With PBE0-D3(BJ)//ωB97X-D3(BJ), we obtain for the gas-phase ion-pair formation e⁻ + Rh(iPr-amd)(C2H4) → Rh(iPr-amd)⁻ + C2H4⁺ + e⁻ (iPr-amd: N,N'-diisopropylacetamidinato) (remark: not checked against measurements; a ground state's spin is unsure) a thermochemical reaction threshold ΔE(0 K) of 11.77 eV.

With CCSD(T)//ωB97X-D3(BJ), we obtain for gas-phase NO⁺ formation via e⁻ + Co(CO)₃(NO) → Co(CO)₃ + NO⁺ + 2e⁻ (remark: not checked against measurements; some of this molecule's thresholds have a large triples correction; spin-contaminated) a thermochemical reaction threshold ΔE(0 K) of 11.47 eV.

Calculations on the gas-phase dissociative electron attachment e⁻ + AsMe2(NEt2) → AsMe(NEt2) + CH3⁻ with CCSD(T)//ωB97X-D3(BJ) (remark: not checked against measurements) yield a thermochemical reaction threshold ΔE(0 K) of 2.54 eV.

Calculations on the gas-phase dissociative electron attachment e⁻ + MgCp(tBu) → Mg(tBu)⁻ + Cp with r2SCAN-D4//ωB97X-D3(BJ) (remark: not checked against measurements) yield a thermochemical reaction threshold ΔE(0 K) of 2.50 eV.

Calculations on the gas-phase dissociative electron attachment e⁻ + CoCp(CO)(thf) → CoCp(thf)⁻ (as loosely held pieces) + CO (thf: tetrahydrofuran) with r2SCAN-D4//ωB97X-D3(BJ) (remark: not checked against measurements; a ground state's spin is unsure) yield a thermochemical reaction threshold ΔE(0 K) of 1.99 eV.

With B2GP-PLYP-D3(BJ)//ωB97X-D3(BJ), we obtain for the gas-phase dissociative ionization e⁻ + MoO2(NH2)(iPr-amd) → MoO2(iPr-amd)⁺ + NH2 + 2 e⁻ (iPr-amd: N,N'-diisopropylacetamidinato) (remark: not checked against measurements) a thermochemical reaction threshold ΔE(0 K) of 9.75 eV.

Calculations on the gas-phase ion-pair formation e⁻ + VEt3(OH) → VEt3⁺ (rearranged) + OH⁻ + e⁻ with B2GP-PLYP-D3(BJ)//ωB97X-D3(BJ) (remark: not checked against measurements; spin-contaminated) yield a thermochemical reaction threshold ΔE(0 K) of 8.90 eV.

Calculations on the gas-phase ion-pair formation e⁻ + As(NEtMe)2(OH) → As(NEtMe)2⁺ + OH⁻ + e⁻ with PBE0-D3(BJ)//ωB97X-D3(BJ) (remark: not checked against measurements) yield a thermochemical reaction threshold ΔE(0 K) of 7.66 eV.

Calculations on loss of neutral acac from Pt(NH₂)(acac) by dissociative electron attachment in the gas phase, forming Pt(NH₂)⁻ (acac: acetylacetonato) with ωB97M-V//ωB97X-D3(BJ) (remark: not checked against measurements) yield a thermochemical reaction threshold ΔE(0 K) of 2.15 eV.

Calculations on the gas-phase dissociative ionization e⁻ + Co(acac)(C4H6) → Co(C4H6)⁺ + acac + 2 e⁻ (acac: acetylacetonato, ligand: butadiene) with ωB97M-V//ωB97X-D3(BJ) (remark: not checked against measurements; spin-contaminated) yield a thermochemical reaction threshold ΔE(0 K) of 10.57 eV.

Calculations on the gas-phase ion-pair formation e⁻ + Ge(NMe2) → Ge⁻ + NMe2⁺ (rearranged) + e⁻ with PBE0-D3(BJ)//ωB97X-D3(BJ) (remark: not checked against measurements) yield a thermochemical reaction threshold ΔE(0 K) of 7.71 eV.

Calculations on the gas-phase dissociative electron attachment e⁻ + AsMe2(NEtMe) → AsMe2 + NEtMe⁻ with B2GP-PLYP-D3(BJ)//ωB97X-D3(BJ) (remark: not checked against measurements) yield a thermochemical reaction threshold ΔE(0 K) of 1.83 eV.

With r2SCAN-D4//ωB97X-D3(BJ), we obtain for the gas-phase dissociative ionization e⁻ + S(NHMe)(NEtMe) → S(NHMe)⁺ + NEtMe + 2 e⁻ (remark: not checked against measurements) a thermochemical reaction threshold ΔE(0 K) of 10.09 eV.

With ωB97M-V//ωB97X-D3(BJ), we obtain for the gas-phase dissociative ionization e⁻ + SbMe2(OiPr) → SbMe(OiPr)⁺ + CH3 + 2 e⁻ (remark: not checked against measurements) a thermochemical reaction threshold ΔE(0 K) of 9.55 eV.

With CCSD(T)//ωB97X-D3(BJ), we obtain for the gas-phase dissociative ionization e⁻ + Mg(OH)(acac) → Mg(OH)⁺ + acac + 2 e⁻ (acac: acetylacetonato) (remark: not checked against measurements) a thermochemical reaction threshold ΔE(0 K) of 12.61 eV.

Calculations on the gas-phase ion-pair formation e⁻ + HfCl3(hmds) → HfCl2(hmds)⁺ (rearranged) + Cl⁻ + e⁻ (hmds: bis(trimethylsilyl)amido) with B2GP-PLYP-D3(BJ)//ωB97X-D3(BJ) (remark: not checked against measurements) yield a thermochemical reaction threshold ΔE(0 K) of 7.17 eV.

Calculations on the gas-phase dissociative electron attachment e⁻ + NiCl2(tmeda) → NiCl2⁻ + tmeda (tmeda: tetramethylethylenediamine) with r2SCAN-D4//ωB97X-D3(BJ) (remark: not checked against measurements) yield a thermochemical reaction threshold ΔE(0 K) of -0.32 eV.

With r2SCAN-D4//ωB97X-D3(BJ), we obtain for the gas-phase ion-pair formation e⁻ + Cu(nacnac)(C2H4) → Cu(C2H4)⁻ (as loosely held pieces) + nacnac⁺ (rearranged) + e⁻ (nacnac: N,N'-dimethyl-2,4-pentanediiminato) (remark: not checked against measurements) a thermochemical reaction threshold ΔE(0 K) of 8.59 eV.

Calculations on the gas-phase dissociative electron attachment e⁻ + Mo(CO)(PH3) → Mo(PH3)⁻ (as loosely held pieces) + CO with ωB97M-V//ωB97X-D3(BJ) (remark: not checked against measurements; a ground state's spin is unsure; the neutral has a lower form) yield a thermochemical reaction threshold ΔE(0 K) of 0.57 eV.